Compound; Space group; Case; lab value; Theory; Remark; Result
Sr2Pd; Pa-3, cubic; -; -; r²SCAN; -; net magnetic moment 0.00 μB per atom
chalcopyrite ZnGeP2; I-42d; temperature: 300; thermal conductivity 0.35 W/(cm K) (chalcopyrite, single crystal); Boltzmann equation in r2SCAN; -; "mean lattice thermal conductivity in r2SCAN at 300 K 41.5 W/(m K); lattice thermal conductivity in its worst direction at 300 K by the Boltzmann equation in r2SCAN 41.42 W/(m K); ratio of the best direction's lattice thermal conductivity to the worst's at 300 K by the Boltzmann equation in r2SCAN 1.00; mean width of the phonons, as a share of their frequency, at 300 K by the Boltzmann equation in r2SCAN 0.7 %; share of the lattice thermal conductivity that is tunnelling between modes at 300 K by the Boltzmann equation in r2SCAN 1 %"
Ra2ZrSe4; I4/mmm, tetragonal; gap: HSE06, wavelength: 589, thickness: 500; -; r2SCAN+rVV10; -; computed Kane energy of the transition across the least direct gap 0.00 eV
L12 HoAl3; -; -; -; r²SCAN; 4f moments left out; net magnetic moment 0.00 μB per atom
PdAgCd2; Fm-3m, cubic; -; -; r²SCAN; -; net magnetic moment 0.00 μB per atom
RbZnPO4; P2_1, monoclinic; -; -; HSE; -; computed least direct gap 5.74 eV
LuCuSe2; Pnma, orthorhombic; -; -; r2SCAN+D4; -; "density-of-states mass of the electrons 1.35 mₑ; electrons' least distance to the next band, among the states near their edge 0.02 eV; electron mass in the lightest direction 0.25 mₑ; electron mass in the heaviest direction 2.07 mₑ; electrons' distance to the next band at their edge 0.28 eV; density-of-states mass of the holes 0.76 mₑ"
Li2SrSiO4; P3121; -; -; HSE; -; computed least direct gap 6.68 eV